Calculated properties

PET-OMat-S (machine-learned potential) predicts that WPtGe in P4/nmm has a C44 of 15.69 GPa, a Poisson's ratio (Voigt–Reuss–Hill average) of 0.342, a polycrystalline longitudinal sound velocity of 3.180 km/s, a transverse elastic wave velocity in the polycrystal of 1.560 km/s and a ΘD (elastic) of 202.8 K.
PET-OMAD-S (machine-learned potential) gives Ag2GaAlS4 in I-4 a C44 of 22.01 GPa, a Poisson's ratio (Voigt–Reuss–Hill average) of 0.373, a polycrystalline longitudinal sound velocity of 4.670 km/s, a transverse elastic wave velocity in the polycrystal of 2.102 km/s and a ΘD (elastic) of 256.5 K.
SevenNet-l3i5 (machine-learned potential) predicts that W2V2Ge3Si5 in P4mm has a C44 of 106.6 GPa, a Poisson's ratio (Voigt–Reuss–Hill average) of 0.327, a polycrystalline longitudinal sound velocity of 6.357 km/s, a transverse elastic wave velocity in the polycrystal of 3.224 km/s and a ΘD (elastic) of 448.5 K.
PET-MAD-S 1.6+D3(BJ) (machine-learned potential) gives Bi2STeBr2 in P3m1 a C44 of 10.16 GPa and a Poisson's ratio (Voigt–Reuss–Hill average) of 0.258.
PET-OMAD-S (machine-learned potential) predicts that Ga5AsSb4 in I-4m2 has a C44 of 36.74 GPa, a Poisson's ratio (Voigt–Reuss–Hill average) of 0.268, an estimated Vickers hardness (empirical correlation) of 4.220 GPa, a polycrystalline longitudinal sound velocity of 3.992 km/s, a transverse elastic wave velocity in the polycrystal of 2.246 km/s and a ΘD (elastic) of 247.1 K.
MACE-MPA-0 (machine-learned potential) predicts that HgZnSTe in R3m has a C44 of 14.23 GPa, a Poisson's ratio (Voigt–Reuss–Hill average) of 0.335, a polycrystalline longitudinal sound velocity of 3.190 km/s, a transverse elastic wave velocity in the polycrystal of 1.588 km/s and a ΘD (elastic) of 173.9 K.
PET-OMat-S (machine-learned potential) gives Mg4AuGa in I422 a C44 of 21.72 GPa, a Poisson's ratio (Voigt–Reuss–Hill average) of 0.348, a polycrystalline longitudinal sound velocity of 4.042 km/s, a transverse elastic wave velocity in the polycrystal of 1.950 km/s and a ΘD (elastic) of 238.6 K.
PET-OMat-S (machine-learned potential) gives Nb2Pt3 in I4/mmm a C44 of 114.0 GPa, a Poisson's ratio (Voigt–Reuss–Hill average) of 0.300, a polycrystalline longitudinal sound velocity of 4.715 km/s, a transverse elastic wave velocity in the polycrystal of 2.521 km/s and a ΘD (elastic) of 330.4 K.
PET-OMAD-S (machine-learned potential) predicts that TeO3 in R-3c (at 2 gigapascals) has a C44 of 141.2 GPa, a Poisson's ratio (Voigt–Reuss–Hill average) of 0.170, a polycrystalline longitudinal sound velocity of 5.912 km/s, a transverse elastic wave velocity in the polycrystal of 3.727 km/s and a ΘD (elastic) of 534.1 K.
PET-MAD-S 1.6 (machine-learned potential) gives CaMg2S3 in P-3m1 a C44 of 51.37 GPa, a Poisson's ratio (Voigt–Reuss–Hill average) of 0.227, a polycrystalline longitudinal sound velocity of 7.228 km/s, a transverse elastic wave velocity in the polycrystal of 4.293 km/s and a ΘD (elastic) of 527.0 K.
PBEsol predicts that Ba3La in Fm-3m has a C44 of 14.40 GPa, a Poisson's ratio (Voigt–Reuss–Hill average) of 0.195, a polycrystalline longitudinal sound velocity of 2.377 km/s, a transverse elastic wave velocity in the polycrystal of 1.463 km/s and a ΘD (elastic) of 130.9 K.
PET-OMAD-S (machine-learned potential) gives La2Ge2S in R-3m a C44 of 41.25 GPa, a Poisson's ratio (Voigt–Reuss–Hill average) of 0.397, a polycrystalline longitudinal sound velocity of 3.899 km/s, a transverse elastic wave velocity in the polycrystal of 1.615 km/s and a ΘD (elastic) of 188.6 K.
PET-OMAD-S (machine-learned potential) predicts that HfZrTiN3 in P-3m1 has a C44 of 185.6 GPa, a Poisson's ratio (Voigt–Reuss–Hill average) of 0.261, a polycrystalline longitudinal sound velocity of 6.942 km/s, a transverse elastic wave velocity in the polycrystal of 3.947 km/s and a ΘD (elastic) of 590.2 K.
MACE-MPA-0 (machine-learned potential) gives ScTiPtGa in P4mm a C44 of 60.05 GPa, a Poisson's ratio (Voigt–Reuss–Hill average) of 0.336, a polycrystalline longitudinal sound velocity of 4.329 km/s, a transverse elastic wave velocity in the polycrystal of 2.153 km/s and a ΘD (elastic) of 279.4 K.
PET-OMAD-S (machine-learned potential) gives RbAsTe2 in R3m a C44 of 17.82 GPa, a Poisson's ratio (Voigt–Reuss–Hill average) of 0.284, a polycrystalline longitudinal sound velocity of 3.041 km/s, a transverse elastic wave velocity in the polycrystal of 1.669 km/s and a ΘD (elastic) of 172.6 K.
PET-OMat-S (machine-learned potential) predicts that Zr2AuAl3 in R-3m has a C44 of 78.20 GPa, a Poisson's ratio (Voigt–Reuss–Hill average) of 0.225, a polycrystalline longitudinal sound velocity of 5.633 km/s, a transverse elastic wave velocity in the polycrystal of 3.357 km/s and a ΘD (elastic) of 423.4 K.
SevenNet-l3i5+D3(BJ) (machine-learned potential) predicts that CsRb3Se2 in P-4m2 has a C44 of 4.26 GPa, a Poisson's ratio (Voigt–Reuss–Hill average) of 0.336, a polycrystalline longitudinal sound velocity of 2.522 km/s, a transverse elastic wave velocity in the polycrystal of 1.253 km/s and a ΘD (elastic) of 118.4 K.
PET-MAD-S 1.6+D3(BJ) (machine-learned potential) predicts that MgHg5S3Se3 in P3m1 has a C44 of 11.90 GPa, a Poisson's ratio (Voigt–Reuss–Hill average) of 0.380, a polycrystalline longitudinal sound velocity of 3.189 km/s, a transverse elastic wave velocity in the polycrystal of 1.405 km/s and a ΘD (elastic) of 157.6 K.
PBEsol predicts that ZnIr2S4 in Fd-3m has a C44 of 53.12 GPa, a Poisson's ratio (Voigt–Reuss–Hill average) of 0.315, a polycrystalline longitudinal sound velocity of 4.907 km/s, a transverse elastic wave velocity in the polycrystal of 2.551 km/s and a ΘD (elastic) of 327.1 K.
PBEsol gives NbCoSi in F-43m a C44 of 113.4 GPa, a Poisson's ratio (Voigt–Reuss–Hill average) of 0.270, a polycrystalline longitudinal sound velocity of 7.234 km/s, a transverse elastic wave velocity in the polycrystal of 4.062 km/s and a ΘD (elastic) of 553.1 K.
PBEsol predicts that In4GaAs3Sb2 in R3m has a C44 of 21.75 GPa, a Poisson's ratio (Voigt–Reuss–Hill average) of 0.303, an estimated Vickers hardness (empirical correlation) of 3.440 GPa, a polycrystalline longitudinal sound velocity of 3.795 km/s, a transverse elastic wave velocity in the polycrystal of 2.019 km/s and a ΘD (elastic) of 217.0 K.
PBEsol gives Ba2Zn2PSbF2 in P4mm a C44 of 28.08 GPa, a Poisson's ratio (Voigt–Reuss–Hill average) of 0.291, a polycrystalline longitudinal sound velocity of 3.910 km/s, a transverse elastic wave velocity in the polycrystal of 2.124 km/s and a ΘD (elastic) of 253.9 K.
Stillinger-Weber (force field) gives Zn4SSeTe2 in P-42m a C44 of 37.43 GPa, a Poisson's ratio (Voigt–Reuss–Hill average) of 0.324, a polycrystalline longitudinal sound velocity of 4.907 km/s, a transverse elastic wave velocity in the polycrystal of 2.506 km/s and a ΘD (elastic) of 286.2 K.
MACE-MPA-0 (machine-learned potential) gives VTa5Pt2 in P-4m2 a C44 of 94.78 GPa, a Poisson's ratio (Voigt–Reuss–Hill average) of 0.330, a polycrystalline longitudinal sound velocity of 5.038 km/s, a transverse elastic wave velocity in the polycrystal of 2.539 km/s and a ΘD (elastic) of 331.2 K.